PBE+D3(BJ) run on 1T-TiBr₂, constrained to the TiTe₂ lattice (remark: doubtful) finished: c-axis Drude plasma frequency = 0.591 eV, ρ0 × λ (∥ c) = 301.7 10⁻¹⁶ Ω m²
GGA-PBEsol run on RuNiCo₂ in P4/mmm finished: c-axis Drude plasma frequency = 6.165 eV, direction-averaged ρλ = 4.839 10⁻¹⁶ Ω m², ρ0λ within the basal plane = 4.843 10⁻¹⁶ Ω m², ρ0 × λ (∥ c) = 4.831 10⁻¹⁶ Ω m²
GGA-PBEsol run on AgVTe2 in R-3m, on the lattice of AgSbTe2 finished: c-axis Drude plasma frequency = 1.822 eV, direction-averaged ρλ = 24.64 10⁻¹⁶ Ω m², ρ0λ within the basal plane = 20.66 10⁻¹⁶ Ω m², ρ0 × λ (∥ c) = 40.15 10⁻¹⁶ Ω m²
GGA-PBEsol run on TiCoCuPt in P4mm finished: c-axis Drude plasma frequency = 1.506 eV, direction-averaged ρλ = 21.21 10⁻¹⁶ Ω m², ρ0λ within the basal plane = 15.79 10⁻¹⁶ Ω m², ρ0 × λ (∥ c) = 67.77 10⁻¹⁶ Ω m²